{"formula": "a-SiO2 (4.1 OH/nm²)", "case": "reaction [C4H7O2]* + Hf(NMe2)4 → NMe2* + [C4H7O2]Hf(NMe2)3 (Hf(NMe2)4 = tetrakis(dimethylamido)hafnium) at a full inhibitor layer of butanoic acid (bound by nPrCOOH + OH* → C4H7O2* + H2O; 3.4 per nm²), 1.45 nm² slab cell, gas phase at 10 Pa", "xc": "transition-state theory on HSE06-D3(BJ)//r²SCAN+rVV10", "remark": "not checked against measurements; an unconfirmed saddle; one patch of a glass that a learned potential made; the slab has a lower form; with estimated vibrations", "log10 of the rate constant of the reaction from the adsorbed state in s⁻¹ (250 °C)": -5.6}
{"formula": "NH2/NH-terminated amorphous Si3N4 (4.3 NH2/nm², 4.3 NH/nm²)", "case": "reaction [C2H3O2]* + Ru(chd)(CO)3 → [C2H3O2]Ru(chd)(CO)2* + CO (Ru(chd)(CO)3 = tricarbonyl(1,3-cyclohexadiene)ruthenium) at a full inhibitor layer of acetic acid (bound by AcOH + NH2* → C2H3O2* + NH3; 4.3 per nm²), less one molecule per cell,, 1.16 nm² slab cell, gas phase at 10 Pa", "xc": "transition-state theory on ωB97M-V//r²SCAN+rVV10", "remark": "not checked against measurements; from a constrained structure, not a true saddle; its edge-sharing tetrahedra may be unusually reactive; one patch of a glass that a learned potential made; the slab has a lower form; with estimated vibrations", "log10 of the rate constant of the reaction from the adsorbed state in s⁻¹ (250 °C)": -5.2}
{"formula": "bare Ru(0001)", "case": "reaction Ru(tmm)(CO)3 → C7H5O3Ru* + H* (by C-H scission; Ru(tmm)(CO)3 = tricarbonyl(trimethylenemethane)ruthenium) at a full inhibitor layer of methanesulfonic acid (bound by MeSO3H → CH3SO3* + ½ H2; 5.7 per nm²), less one molecule per cell,, 1.57 nm² cell, gas at 10 Pa", "xc": "transition-state theory on rev-vdW-DF2//r²SCAN+rVV10", "remark": "not checked against measurements; the inhibitors move aside, over an unknown barrier; with estimated vibrations", "log10 of the rate constant of the reaction from the adsorbed state in s⁻¹ (250 °C)": -10.2}
{"formula": "W(110) (clean surface)", "case": "reaction [C4H9N]H* + Hf(NMe2)4 → [C4H9N]Hf(NMe2)3* + HNMe2 (Hf(NMe2)4 = tetrakis(dimethylamido)hafnium) at a full inhibitor layer of butylamine (bound by BuNH2 → C4H10N* + ½ H2; 6.1 per nm²), less one molecule per cell,, 1.48 nm² slab cell, gas phase at 10 Pa", "xc": "transition-state theory on optB88-vdW//r²SCAN+rVV10", "remark": "not checked against measurements; from a constrained structure, not a true saddle; with estimated vibrations", "log10 of the rate constant of the reaction from the adsorbed state in s⁻¹ (250 °C)": -61.4}